{"formula": "monoclinic AuSbV₂O₇", "sg": "C2", "xc": "PET-MAD-S 1.6+D3(BJ) (machine-learned potential)", "remark": "without LO-TO splitting", "top zone-centre optical mode [1/cm]": 960}
{"formula": "PtBi2", "sg": "I4/mmm", "case": "+2% biaxial strain in the (001) plane", "xc": "optB88-vdW", "remark": "doubtful", "strain energy [meV/atom]": 5.468}
{"formula": "orthorhombic Sn₂BiTaO₆ (tin bismuth tantalum oxide)", "sg": "Pmm2", "xc": "r²SCAN+rVV10", "remark": "doubtful", "mh* (harmonic average over directions) [m_0]": 0.744}
{"formula": "hexagonal Mn₄GaAlC₂ (manganese gallium aluminum carbide)", "sg": "P6̄m2", "xc": "SevenNet-0 (machine-learned potential)", "remark": "without LO-TO splitting", "top zone-centre optical mode [1/cm]": 511}
{"formula": "HfO2", "sg": "C2/m", "case": "+1.6% biaxial strain in the (100) plane", "experiment": "unstrained HfO2 (phase not stated): density 10.108 g/cm³ (X-ray diffraction)", "xc": "r2SCAN", "unit-cell parameter a [Å]": 12.95, "lattice constant b [Å]": 4.013, "unit-cell edge length c [Å]": 7.073, "ρ_calc [g/cc]": 8.012, "mean nearest-neighbor separation [Å]": 1.996, "min. O–1NN distance [Å]": 1.917}
{"formula": "trigonal ScGa₂Al₃N₆ (scandium gallium aluminum nitride)", "sg": "P3m1", "xc": "PET-OMAD-S (machine-learned potential)", "remark": "without LO-TO splitting", "top zone-centre optical mode [1/cm]": 803}
{"formula": "orthorhombic intermetallic MnFePtPd", "sg": "Pmmm", "xc": "PBE", "remark": "not the ground state", "total magnetic moment per atom [Bohr magnetons per atom]": 1.9}
{"formula": "zinc blende ZnS", "sg": "F4̄3m", "case": "under biaxial strain of +2.4% in the (001) plane, other dimensions fixed", "experiment": "unstrained ZnS (cubic, F-43m): band gap 3.68 eV (298 K)", "xc": "PBE", "theoretical band gap [eV]": 2.0}
{"formula": "monoclinic PtPdF₈ (platinum palladium fluoride)", "sg": "C2", "case": "uniaxially strained by +1% along [100], zero transverse strain", "xc": "HSE06@PBE", "remark": "doubtful: the step to a band edge, which was taken from another method's bands, may not hold here", "theoretical band gap [eV]": 2.3}
{"formula": "tetragonal intermetallic BaIn₂", "sg": "P4/nmm", "xc": "PBE+D3", "remark": "doubtful", "Hill-averaged shear modulus GH [GPa]": 16.19, "aggregate Young's modulus Y (VRH) [GPa]": 40.91, "C11 [GPa]": 54.71, "C12 [GPa]": 14.14, "C13 [GPa]": 17.13, "C33 [GPa]": 53.19}
{"formula": "orthorhombic intermetallic La₂Al₃Pb", "sg": "Pmm2", "xc": "PBEsol", "remark": "without LO-TO splitting", "top zone-centre optical mode [1/cm]": 400}
{"formula": "tetragonal ReK₂F₄Cl₂", "sg": "P4/mmm", "xc": "SevenNet-l3i5 (machine-learned potential)", "heat of formation [eV/atom]": -1.7}